First-principles data

1. hexagonal ZrNb3B8 (P6/mmm), B_i^{0}, 24-atom cell, chemical potentials of the pure elements: revPBE+SOC (remark: doubtful: it includes the strain energy of another functional's geometry) formation energy 6.2 eV
2. BiI3-type VBr3, free-standing 2D crystal, 2L: optB88-vdW cleavage energy 0.4 J/m^2
3. rhombohedral NaBiF4 (11-20) (R-3m), 6.2 Å thick film: PBEsol+D3(BJ) electron affinity χ 2.7 eV
4. θ-TaN (P-6m2): PBE (remark: doubtful: it includes the strain energy of another functional's geometry) E_form -1.1 eV/atom; vs lab value: TaN (hexagonal): formation enthalpy -251 kJ/mol (298 K)
5. TiSTe, sheet, under +3% of biaxial strain in its plane: PBEsol (remark: doubtful) workfunction 5.0 eV
6. hexagonal TaWS4 (P-6m2): rev-vdW-DF2 electronic DOS in a window of about ±0.4 eV centered on the Fermi energy 0.350 states/eV per atom
7. cubic PbGe (F-43m), V_Pb^{0}, 32 atoms per supercell: PBE (remark: doubtful) electronic DOS in a window of about ±0.4 eV centered on the Fermi energy 0.423 states/eV per atom
8. monoclinic ordered GaTe0.25Se0.75 (P2/m): HSE06@PBE calculated lowest direct bandgap 1.382 eV
9. Ni4AlAs3 (P-6m2), Sn substituting for Al, 1 in 4: PBEsol electronic DOS in a window of about ±0.4 eV centered on the Fermi energy 0.527 states/eV per atom
10. monoclinic CSi5 (C2/m): LDA average distance between C and its 4 nearest neighbours 2.008 Å
11. rhombohedral Sb (R-3m), (0001) surface, 7.4 Å film: LDA (remark: doubtful) electronic DOS in a window of about ±0.2 eV centered on the Fermi energy 0.098 states/eV per atom
12. GaTe, sheet: PBEsol electron affinity χ 3.8 eV
13. 2H-ZnSe (10-10), 3.5 Å thick film: PBEsol IP 5.7 eV; vs lab value: ZnSe (F-43m): ionisation energy 6.82 eV (vacuum-cleaved surface)
14. cubic Rb2SnBr6 (1 1 1), 19.1 Å thick film: PBE calculated lowest direct bandgap 1.451 eV
15. orthorhombic CuBiS2 (Pnma), V_Cu^{0}, 32 atoms per supercell: PBEsol average displacement of first-nearest-neighbor atoms away from the defect site -0.003 Å, largest host-atom relaxation distance 0.109 Å
16. hexagonal Nb2MoN3 (P-6m2), C_N (next to 3 Mo and 3 Nb), 1 in every 12 substituted: PBEsol a-axis lattice constant 2.915 Å, unit-cell parameter c 8.498 Å, doped-site bond distance d_avg, averaged over the 6 nearest neighbours 2.194 Å, lattice volume change on a per-atom basis 0.238 %